Simulation summary

Calculations on an H atom (neighbours Ga at 1.56 Å (which has 4 O); nearest O at 2.82 and 2.83 Å) at an O vacancy holding one H (charge 0; as H on metal; the missing O was bonded to 2 Ga and 1 Zn; nearest metals Ga at 1.9 Å, Zn at 2.5 Å, Ga at 2.9 Å, Ga at 3.0 Å and In at 3.6 Å) in amorphous InGaZnO₄ with LAK on r2SCAN geometries (remark: a learned potential made the glass; this form is never the stable one in HSE06) yield a s-orbital spin population in the atom's PAW sphere of 0.001 electrons.